DFT results

Task: estimate the r2SCAN result for BiIn<sub>2</sub>O<sub>3</sub>F<sub>3</sub> (space group P2<sub>1</sub>/c, no. 14).
Answer: electronic dielectric permittivity ε<sub>el</sub> (r2SCAN meta-GGA) 3.90

Task: estimate the r2SCAN result for Mg<sub>2</sub>HgAl<sub>2</sub>Se<sub>6</sub> (space group C2, no. 5).
Answer: calculated band-gap energy 1.8 eV

Q: What does HSE06 give for KTiO(OH)<sub>3</sub> (space group P2<sub>1</sub>3, no. 198)?
A: The E<sub>form</sub> is -1.9 eV atom⁻¹.

Q: What does r2SCAN+D4 give for a Ti<sub>2</sub>Sb<sub>3</sub>Se<sub>2</sub>S<sub>2</sub>(001) slab (space group P-1, no. 2)?
A: The surface energy σ is 0.1 J m⁻².

Task: estimate the r2SCAN result for NiMoN<sub>2</sub> (space group P6<sub>3</sub>/mmc, no. 194).
Answer: incompressibility 285 GPa

Task: estimate the r2SCAN+rVV10 result for the (112) surface of Cs8PdI6 (space group I4/mmm).
Answer: ionization potential 2.8 eV

Q: What does r2SCAN give for Hf<sub>2</sub>Ni<sub>2</sub>Pd<sub>3</sub>Pt (space group Cm, no. 8)?
A: The mass density is 13.83 g/cm^3, the energy relative to competing phases is 21 meV per atom, the E<sub>coh</sub> per atom is 5.80 eV atom⁻¹ and the electronic DOS g(E<sub>F</sub>) is 0.14 per eV per atom.

Task: estimate the r2SCAN+U+rVV10 result for the (121) surface plane of nickel dinitrate (Ni(NO<sub>3</sub>)<sub>2</sub>) (space group I4<sub>1</sub>/a, no. 88).
Answer: surface energy σ 0.3 J m⁻²

Experimentally, LuB2 (P6/mmm) has a density of 9.76 g/cm³ (hexagonal).
Task: estimate the r2SCAN result for AlB2-type LuB2 (space group P6/mmm).
Answer: mass density 9.79 g/cm^3, energy relative to competing phases -170 meV per atom, E<sub>coh</sub> per atom 6.34 eV atom⁻¹ and electronic DOS g(E<sub>F</sub>) 0.26 per eV per atom

Task: estimate the r2SCAN+U+rVV10 result for CuCrO4 (space group P-1).
Answer: highest magnetic moment on any atom 0.70 Bohr magnetons, magnetisation μ<sub>0M</sub> 0.00 T and energy by which FM order is favored over the best competing order -7.9 meV per magnetic atom

Q: What does r2SCAN give for KHf2TiN4 (space group R-3m)?
A: The mean atomic volume is 13 Å3/atom.

Q: What does HSE06 give for GeB<sub>4</sub>O<sub>7</sub> (space group Pmn2<sub>1</sub>, no. 31)?
A: The E<sub>form</sub> is -2.2 eV atom⁻¹.

Q: What does r2SCAN give for Zr5Sn4 (space group P63/mcm)?
A: The shear modulus μ is 69 GPa and the Young's modulus (Y) is 171 GPa.

Task: estimate the r2SCAN+U result for Mg<sub>3</sub>MnO<sub>4</sub> (space group I4/mmm, no. 139).
Answer: highest magnetic moment on any atom 4.16 Bohr magnetons, magnetisation μ<sub>0M</sub> 0.00 T and energy by which FM order is favored over the best competing order -48 meV per magnetic atom

Q: What does HSE06 give for Ca<sub>3</sub>Cd(O<sub>2</sub>)<sub>4</sub> (space group R-3, no. 148)?
A: The mean atomic volume is 13 Å3/atom.

Q: What does r2SCAN give for AgAu<sub>2</sub>Zn<sub>2</sub> (space group C2/m, no. 12)?
A: The mass density is 13.10 g/cm^3, the energy relative to competing phases is 26 meV per atom, the E<sub>coh</sub> per atom is 2.68 eV atom⁻¹ and the electronic DOS g(E<sub>F</sub>) is 0.23 per eV per atom.